formula  space group  case  method  result
IrPd2  Cmmm  -  DFT (PBE)  density of states within about 0.2 eV of the Fermi energy 1.548 states/eV per atom
rhombohedral ReRu  R-3m  (11-20) surface, 6.8 Å slab  DFT (PBEsol)  work function Φ 4.58 eV
Pb5S4Se  Immm  (100) surface, 4.3 Å film  DFT (PBE)  surface energy per unit area 0.17 J/m²
trigonal TaVN2  P3  neutral vacant vanadium site (Va_{V}) (site 2 of 3), 36 atoms per supercell  DFT (PBEsol)  density of states within about 0.4 eV of the Fermi energy 0.284 states/eV per atom